Calculated properties

| Compound | Symmetry | Case | Functional | Remark | Energy relative to the P3m1 ordering with 20% unlike pairs [meV atom⁻¹] |
|---|---|---|---|---|---|
| Mg2CdZnS4 | P3m1 | P3m1 order with 30% unlike pairs | PBEsol+D3(BJ) | doubtful: it includes the strain energy of another functional's geometry | 1.229 |